Calculated properties

1. MnNbAs (space group P-62m), (10-10) face, 11.1 Å thick film: HSE06 (remark: not the ground state; doubtful: it includes the strain energy of another functional's geometry) surface energy per unit area 1.37 J/m²
2. Ag3Au2La3 (space group P-62m), (10-10) face, 12.9 Å thick film: optPBE-vdW (remark: doubtful) D(E) averaged from about 0.2 eV below to about 0.2 eV above EF 0.961 states/eV per atom
3. Al6Cu3LiNi2Y6 (space group P-6): PBEsol mean atomic volume 18.6 Å^3/atom
4. ordered Ta0.25Nb0.75As0.125P0.875 (space group Pm), neutral missing phosphorus atom (site 2 of 7), 32-atom supercell: r2SCAN mean radial displacement of the defect's first coordination shell (positive outward) 0.022 Å, largest atomic shift in the host crystal 0.068 Å
5. Pt6AuGa (space group P4/mmm), Hg substituting for Au, 1 in 4: r2SCAN a-axis lattice constant 3.947 Å, c 7.930 Å, doped-site bond distance d_avg, averaged over the 12 nearest neighbours 2.850 Å, relative variation of the volume per atom 0.497 %
6. HgCu2SiS4 (space group I-42m): r2SCAN hole effective mass (harmonic mean over directions) 0.464 mₑ, polycrystalline shear modulus in the Voigt-Reuss-Hill approximation 30.75 GPa, E_VRH 81.89 GPa, elastic stiffness c11 109.6 GPa, elastic stiffness c12 70.47 GPa, elastic stiffness c13 67.07 GPa
7. ZnCe2BaS5 (space group I4/mcm), selenium substituting for sulfur (4-fold site), substituted fraction x = 1/20: PBEsol calculated largest Eg near the Fermi energy 0.836 eV, calculated highest occupied to lowest unoccupied eigenvalue gap 0.000 eV
8. LaCu4Sb3O4S2Se2 (space group I4mm): B3PW91 (remark: doubtful: it includes the strain energy of another functional's geometry) energy of mixing ΔE_mix (reference states: Cu2Sb2O2SSe and Cu2La2O2SSe, both in space group P4mm) -30.90 meV/atom
9. AlAg3 (space group P-6m2), (11-20) face, 8.7 Å thick film: PBEsol (remark: doubtful) work function Φ 4.38 eV
10. Pb2Ti6O (space group P-3m1): PBEsol lowest zone-centre optic mode frequency (negative when imaginary) 81.74 cm^-1
11. PtCaBa (space group P4/nmm), (100) face, 9.4 Å thick film: HSE06 D(E) averaged from about 0.2 eV below to about 0.2 eV above EF 0.425 states/eV per atom
12. Ga2Mn2Y2B (space group C2/m): PBEsol mean atomic volume 16.2 Å^3/atom
13. Pd9Cr2Sc (space group P4/mmm): TASK (remark: not the ground state) D(E) averaged from about 0.4 eV below to about 0.4 eV above EF 0.949 states/eV per atom, near-EF spin polarization 37.05 %, highest spin moment of any atom 3.848 μ_B
14. Rh5AgSe8 (space group F-43m): SevenNet-l3i5 (machine-learned potential) polycrystalline shear modulus in the Voigt-Reuss-Hill approximation 11.79 GPa, E_VRH 34.03 GPa, elastic stiffness c11 111.9 GPa, elastic stiffness c12 92.35 GPa, elastic stiffness c44 13.36 GPa, isotropic Poisson ratio (VRH) 0.443
15. CuAg (space group P4/nmm), (100) face, 5.7 Å thick film: r2SCAN work function Φ 4.24 eV
16. MnTiBa2Se6, film with its surfaces parallel to the (10-10) planes, approx. thickness 12 Å, S instead of the outermost Se: r2SCAN work function Φ 4.07 eV
17. Bi2Sb4SeTe8 (space group Cm), sheet, 2 layers: PET-OMat-S+D3(BJ) (machine-learned potential) cleavage energy 0.39 J/m²
18. Sn2In3Ca3 (space group Cmcm): BEEF-vdW D(E) averaged from about 0.4 eV below to about 0.4 eV above EF 0.519 states/eV per atom
19. In2Cd4CuNaS8 (space group Amm2): SevenNet-l3i5 (machine-learned potential) mean atomic volume 25.2 Å^3/atom
20. Cd6S5Te (space group C2), (100) face, 12.6 Å thick film: r2SCAN electron affinity χ 4.25 eV
21. SnCdNa2Br6 (space group R3), neutral missing bromine atom (site 2 of 2), 30-atom host supercell, chemical potentials taken from the elemental phases: HSE06 formation energy E_f 2.88 eV
22. InAg2Y, film with its surfaces parallel to the (110) planes, approx. thickness 10 Å, Au instead of the outermost Ag: SCAN+rVV10 work function Φ 3.85 eV
23. CSi3 (space group P-4m2): r2SCAN a-axis lattice constant 3.450 Å, c 9.853 Å, D_calc 2.726 g cm⁻³, average distance from each atom to its closest neighbor 2.090 Å, C–neighbour distance averaged over the 4 closest atoms 1.993 Å
24. HfCrCN (space group P3m1), neutral missing carbon atom (site 2 of 3), 48-atom supercell: MS-PBEl D(E) averaged from about 0.4 eV below to about 0.4 eV above EF 0.231 states/eV per atom, near-EF spin polarization 19.57 %, total magnetization of the cell 31.99 μ_B, highest spin moment of any atom 2.707 μ_B
25. ordered W0.4Mo0.6S1.8Se0.2 (space group Cm), ultrathin sheet, thickness of 2 layers: rVV10 electron band mass 0.46 mₑ
26. InPd3Ti2 (space group P-3m1): r2SCAN D(E) averaged from about 0.4 eV below to about 0.4 eV above EF 0.856 states/eV per atom
27. AlGaInSb3 (space group Amm2): PBEsol D(E) averaged from about 0.4 eV below to about 0.4 eV above EF 0.342 states/eV per atom
28. V2ZnMg2O8 (space group C2/m): r²SCAN+D3(BJ)-ATM (remark: doubtful) electron band mass 4.35 mₑ
29. ZnLiKTe2 (space group I-4m2), (100) face, 17.3 Å thick film: HSEsol electron affinity χ 2.89 eV
30. AlRhIrMg (space group F-43m), neutral missing magnesium atom, 32-atom host supercell, chemical potentials taken from the elemental phases: r2SCAN (remark: doubtful) formation energy E_f 3.04 eV
31. Cu11NiPt4 (space group Fmmm): r²SCAN+SOC D(E) averaged from about 0.4 eV below to about 0.4 eV above EF 0.616 states/eV per atom
32. AgMg3Ba4 (space group P4/mmm): r2SCAN D(E) averaged from about 0.2 eV below to about 0.2 eV above EF 0.930 states/eV per atom